DFT results

compound & symmetry & system & functional & remark & phonon frequency at the scattering resonance [THz] \\
\hline
4H-SiC & - & C-site S, 4H polytype, C(h) site, q = 0 & PBEsol (partly with r2SCAN force constants) + T-matrix & not checked against measurements; from a small supercell, whose images affect the defect strongly & 5.9 \\
diamond cubic Si & #227 & N interstitial, charge-neutral, 1 unpaired spin & PBEsol (partly with r2SCAN force constants) + T-matrix & not checked against measurements; leaves out scattering by the defect's spin or reorientation; from a small supercell, whose images affect the defect strongly & 2.4 \\
ZnInGaO4 & R3m & N on O's site, ordered model, (3 Ga + 1 Zn)-coordinated O site, charge -1 & r2SCAN + T-matrix & not checked against measurements; the defect's scattering is probably a little low; a weak resonance can come from the cell's size; the real, disordered material conducts heat much less well & 2.4 \\
β-Si$_3$N$_4$ & #176 & N-site B, neutral defect at the N site (Wyckoff 2c, threefold axis), with B relaxing away from the lattice site & PBEsol (partly with r2SCAN force constants) + T-matrix & not checked against measurements; this method makes the pure crystal's conductivity far too high & 5.1 \\
zinc-blende BP & #216 & B-site Cr, neutral defect with 3 unpaired electrons & PBEsol (partly with r2SCAN force constants) + T-matrix & not checked against measurements; leaves out scattering by the defect's spin or reorientation; rough, as its electronic state depends on the k-points; sensitive to a small gap between the defect's levels & 2.0 \\
cubic GaAs & - & Li interstitial, net charge +1 e & r2SCAN + T-matrix & not checked against measurements; the defect's scattering is probably a little low; a weak resonance can come from the cell's size & 3.5 \\
diamond (C) & - & substitutional I impurity, net charge +1 e & PBEsol (partly with r2SCAN force constants) + T-matrix & not checked against measurements; from a small supercell, whose images affect the defect strongly; the force constants are rough & 5.4 \\
wurtzite AlN & - & N-site B, net charge -2 e & PBEsol (partly with r2SCAN force constants) + T-matrix & not checked against measurements; the defect's scattering is probably a little low; a weak resonance can come from the cell's size; the change in the bonds probably reaches beyond the atoms calculated & 3.3 \\